According to rev-vdW-DF2, an ordered monolayer of the thiol C12H26S (R-SH → RS* + ½ H2, R = dodecyl) on bare (100)-oriented copper surface (2-molecule cell, 5.26 molecules/nm²) (remark: not checked against measurements) has a work function of the uncoated surface of 4.82 eV.